First-principles data

Calculations on rhombohedral Ge4Te3Se in R3m with optB88-vdW yield an elastic Debye temperature θD of 218.2 K.
Calculations on monoclinic NbTiO4 in Pc with PET-OMat-S (machine-learned potential) yield an elastic Debye temperature θD of 624.0 K.
Calculations on tetragonal Hg2TeS in P-4m2 with Stillinger-Weber (force field) yield an elastic Debye temperature θD of 156.3 K.
With MACE-MPA-0 (machine-learned potential), we obtain for cubic Pb4SeS3 in Pm-3m an elastic Debye temperature θD of 195.8 K.
With EAM (force field), we obtain for monoclinic Ni2Mo3 in C2/m an elastic Debye temperature θD of 389.2 K.
Calculations on monoclinic SnGeSi4O12 in C2 with MACE-MPA-0 (machine-learned potential) yield an elastic Debye temperature θD of 421.2 K.
With DFT-PBEsol, we obtain for V2TaMoC4 in C2/m an elastic Debye temperature θD of 739.5 K.
Calculations on rhombohedral Ga3GdO6 in R3 with MACE-MPA-0+D3(BJ) (machine-learned potential) yield an elastic Debye temperature θD of 450.2 K.